Computed values

crystal & symmetry & system & method & result \\
\hline
Ca$_2$AgAl$_7$ & P4mm & - & r2SCAN meta-GGA & formation energy per atom -0.28 eV per atom \\
LiBaInSb$_2$ & I$\bar{4}$m2 & - & MACE-MPA-0 (machine-learned potential) & elastic constant C$_{44}$ 8.08 GPa; Poisson's ratio ν$_H$ in the Hill approximation 0.327; longitudinal sound speed in the polycrystalline material 2.782 km/s; shear sound speed (polycrystalline) 1.410 km/s; Debye temperature Θ$_D$ from the average sound velocity 149.7 K \\
TiCu$_4$Al$_3$ & I4/mmm & - & MACE-MPA-0 (machine-learned potential) & formation energy per atom -0.24 eV per atom \\
ZrTi2O6 & Cm & - & r2SCAN meta-GGA & formation energy per atom -3.43 eV per atom \\
Ti$_3$Si$_4$C$_7$ & R3m & biaxial ε$_∥$ = +2%, (10$\bar{1}$0) plane & r²SCAN+D3(BJ) & computed E$_g$ 0.83 eV \\
Zn$_2$PCl$_2$ & C2/m & - & WC & mean atomic volume 20.5 A^3/atom \\
Nb$_3$C$_2$ & R$\bar{3}$c & keeping the Zr$_3$C$_2$ lattice & HSE06 hybrid DFT & N(E) within ~0.2 eV of E$_F$ 0.535 states/eV per atom \\
V$_2$Pt$_3$Zn & P4/mmm & uniaxial ε_[001] = +1.5%, ε$_⊥$ = 0 & DFT (PBEsol) & N(E) within ~0.2 eV of E$_F$ 0.606 states/eV per atom; E$_{strained}$ − E$_{unstrained}$ 3.329 meV per atom; tension-positive uniaxial stress 5.123 GPa \\